Simulation summary

With DFT (PBEsol), we obtain for TbAs (Fm-3m) an electrical resistivity due to phonon scattering at 300 K along the least resistive direction of 20.35 micro-ohm cm, an electrical resistivity anisotropy ratio (max/min) of 1.00, a resistivity due to phonon scattering at 77 K, calculated with Ziman's formula of 2.86 micro-ohm cm, a phonon-limited TCR at 300 K of 0.37 % per K, a Drude transport lifetime τtr at T = 300 K of 33.5 fs and a ħω_p (PBEsol) of 2.68 eV. With hybrid DFT (HSE06), we obtain for YCuTe2 (P3m1) a computed minimum direct band gap of 2.10 eV.